r2SCAN+D3(BJ) run on Ga2AlN3 (C2221), neutral H interstitial, 48-atom cell, from the pure elements finished: formation energy = 3.4 eV
MACE-MPA-0 (machine-learned potential) run on Cr3Co (Pm-3n), neutral cobalt-on-chromium antisite defect (CoCr), Cr-rich case, periodic cell with 32 atoms finished: formation energy = -0.5 eV
PBEsol run on Pd3Cu5 (Cmmm), neutral palladium vacancy (VPd) (next to 10 Cu and 2 Pd), Cu-rich case, periodic cell with 32 atoms finished: formation energy = 1.4 eV
PET-OMat-S (machine-learned potential) run on CrRh4Ga3 (R-3m), neutral gallium-on-rhodium antisite defect (GaRh) (8-fold site), pure-element reservoirs, 32-atom supercell finished: formation energy = 1.7 eV
BEEF-vdW run on CrGe2F6 (P-1), neutral chromium vacancy (VCr), pure-element reservoirs, 36-atom supercell (remark: doubtful: it includes the strain energy of another functional's geometry) finished: formation energy = 0.1 eV
HSE06 run on VW4Ge2Si8 (Fmm2), neutral vanadium-on-germanium antisite defect, pure-element reservoirs, 45-atom supercell (remark: doubtful: it includes the strain energy of another functional's geometry) finished: formation energy = 0.6 eV
PBEsol run on Ca2HfPt4Ga3 (P-4m2), neutral hafnium-on-platinum antisite defect (HfPt) (site 1 of 3), pure-element reservoirs, 30-atom supercell finished: formation energy = 1.7 eV
r2SCAN run on Ti2CrCN2 (I4mm), neutral N interstitial, 30-atom cell, from the pure elements (remark: not the ground state) finished: formation energy = 3.4 eV
PBEsol run on Hf2TaMoSi2 (Pmc21), neutral molybdenum-on-hafnium antisite defect (MoHf) (9-fold site), pure-element reservoirs, 24-atom supercell finished: formation energy = 1.8 eV
HSE06 run on CsNiC2N2Br (I4/mmm), neutral C-on-N antisite, 28-atom cell, from the pure elements finished: formation energy = 4.2 eV
PBEsol run on BaCu2Al3 (Cmcm), neutral barium vacancy (VBa), pure-element reservoirs, 24-atom supercell finished: formation energy = 2.4 eV
r2SCAN run on Sn3Si13 (Cm), neutral tin vacancy (VSn) (site 1 of 3), Si-rich case, periodic cell with 32 atoms (remark: doubtful) finished: formation energy = 3.0 eV
PBEsol run on Cd3InAlO6 (R3m), neutral cadmium vacancy (VCd) (site 1 of 3), pure-element reservoirs, 33-atom supercell finished: formation energy = 4.9 eV
PBEsol run on YbNi2 (Fd-3m), neutral Yb-on-Ni antisite, 24-atom cell, Yb-rich (remark: doubtful) finished: formation energy = 1.5 eV
PBEsol run on Ag6TaNbS8 (P-4m2), neutral niobium-on-silver antisite defect (NbAg) (site 2 of 3), pure-element reservoirs, 32-atom supercell finished: formation energy = 0.5 eV
PET-OMAD-S (machine-learned potential) run on Hf2Zr2NbS10 (P3m1), neutral sulfur vacancy (VS) (site 1 of 10), pure-element reservoirs, 45-atom supercell (remark: doubtful: it includes the strain energy of another functional's geometry) finished: formation energy = 2.9 eV
HSE06 run on CoNiW2P4 (P-3m1), neutral nickel-on-cobalt antisite defect (NiCo), pure-element reservoirs, 32-atom supercell (remark: doubtful: it includes the strain energy of another functional's geometry) finished: formation energy = -0.2 eV
SOGGA run on Hf2ZrS4Te2 (P3m1), neutral zirconium vacancy (VZr), pure-element reservoirs, 36-atom supercell (remark: doubtful: it includes the strain energy of another functional's geometry) finished: formation energy = 4.8 eV
vdW-DF3-opt1 run on In2B2PAs3 (Cm), neutral boron vacancy (VB) (site 1 of 2), pure-element reservoirs, 32-atom supercell (remark: doubtful: it includes the strain energy of another functional's geometry) finished: formation energy = -1.3 eV
r2SCAN run on Ba3Rh2O7 (I4/mmm), neutral Ba vacancy (12-fold site), 24-atom cell, from the pure elements finished: formation energy = 7.7 eV
r2SCAN+rVV10 run on V2Ni9Ge (P4/mmm), neutral vanadium vacancy (Vac_V), pure-element reservoirs, 48-atom supercell (remark: doubtful: it includes the strain energy of another functional's geometry) finished: formation energy = 1.4 eV
SevenNet-l3i5 (machine-learned potential) run on RbZn4As3 (P4/mmm), neutral Rb vacancy, 32-atom cell, from the pure elements finished: formation energy = 1.7 eV
WC run on Ta2Ir2AlSb (Fdd2), neutral antimony self-interstitial (Sb_i), pure-element reservoirs, 24-atom supercell (remark: doubtful: it includes the strain energy of another functional's geometry) finished: formation energy = 3.0 eV
MACE-MPA-0 (machine-learned potential) run on Mg3S2Se (Cc), neutral Mg vacancy (site 3 of 3), 48-atom cell, from the pure elements finished: formation energy = 4.2 eV
r2SCAN+SOC run on Ca2Pt3CuAl4 (P-4m2), neutral platinum vacancy (VPt) (4-fold site), pure-element reservoirs, 30-atom supercell (remark: doubtful: it includes the strain energy of another functional's geometry) finished: formation energy = 2.4 eV
MACE-MPA-0+D3(BJ) (machine-learned potential) run on Hg6SeTe5 (P2), neutral selenium-on-tellurium antisite defect (SeTe) (site 2 of 3), pure-element reservoirs, 24-atom supercell finished: formation energy = -0.2 eV
HSE06 run on Ta3W2Mo4 (P-3m1), neutral molybdenum vacancy (VMo) (next to 4 Ta and 4 W), pure-element reservoirs, 36-atom supercell (remark: doubtful: it includes the strain energy of another functional's geometry) finished: formation energy = 4.1 eV
MACE-MPA-0 (machine-learned potential) run on BaSn2O3 (Pca21), neutral O vacancy (site 3 of 3), 24-atom cell, from the pure elements finished: formation energy = 4.4 eV
PET-OMat-S (machine-learned potential) run on MnSn4Te5 (I4), neutral copper interstitial defect (Cu_i), pure-element reservoirs, 30-atom supercell (remark: not the ground state) finished: formation energy = 0.8 eV
r2SCAN run on LaIr2Ga2 (I4/mmm), neutral gallium vacancy (VGa), pure-element reservoirs, 25-atom supercell finished: formation energy = 3.0 eV
HSE06 run on InBPAs (Pmm2), neutral indium vacancy (VIn), pure-element reservoirs, 32-atom supercell (remark: doubtful: it includes the strain energy of another functional's geometry) finished: formation energy = 0.6 eV
r2SCAN+rVV10 run on Ga8Te3Se4S (Pm), neutral sulfur-on-tellurium antisite defect (STe) (site 2 of 3), pure-element reservoirs, 32-atom supercell finished: formation energy = -0.8 eV